Simulation summary

1. Sc2Se3 [R-3], neutral scandium-site vacancy (site 2 of 3), Sc-rich case, periodic cell with 40 atoms: hybrid DFT (HSE06) (remark: doubtful: it includes the strain energy of another functional's geometry) energy of formation 8.85 eV
2. Ga2AlN3 [Pm], neutral gallium-site vacancy (site 4 of 4), relative to the pure elements, supercell of 48 atoms: DFT (PBEsol) energy of formation 7.58 eV
3. MgSc2Pd4Sn [R-3m], neutral palladium-site vacancy (next to 3 Mg, 6 Pd, 4 Sc and 1 Sn), relative to the pure elements, supercell of 32 atoms: DFT (PBEsol) energy of formation 1.69 eV
4. VCuGa2 [P4/mmm], neutral copper-site vacancy, relative to the pure elements, supercell of 32 atoms: DFT (PBEsol) energy of formation 0.88 eV
5. NaAlP2S6 [Fdd2], neutral sulfur-site vacancy (site 2 of 3), relative to the pure elements, supercell of 40 atoms: DFT-LDA (remark: doubtful: it includes the strain energy of another functional's geometry) energy of formation 1.84 eV
6. B5PAs3Sb [R3m], neutral lithium interstitial, relative to the pure elements, supercell of 40 atoms: DFT (r2SCAN) energy of formation 1.33 eV
7. Sc2Pd2Sn [R-3m], neutral tin-site vacancy, relative to the pure elements, supercell of 35 atoms: DFT (PBEsol) energy of formation 3.51 eV
8. SnSi11 [P31m], neutral oxygen interstitial, Si-rich case, periodic cell with 36 atoms: DFT (PBEsol) energy of formation -2.76 eV
9. InAl5P6 [C222], neutral antisite phosphorus on the aluminum sublattice (site 2 of 3), relative to the pure elements, supercell of 24 atoms: DFT (r2SCAN) energy of formation 3.43 eV
10. V2WMoS8 [P-6m2], neutral antisite molybdenum on the vanadium sublattice, relative to the pure elements, supercell of 36 atoms: r2SCAN+D3(BJ) energy of formation 0.49 eV
11. Li2ZnGeO4 [Pmn2_1], neutral antisite germanium on the zinc sublattice, relative to the pure elements, supercell of 32 atoms: hybrid DFT (HSE06) (remark: doubtful: it includes the strain energy of another functional's geometry) energy of formation 2.69 eV
12. RaHN [I4mm], neutral N vacancy, 24-atom cell, from the pure elements: DFT (PBEsol) energy of formation 1.49 eV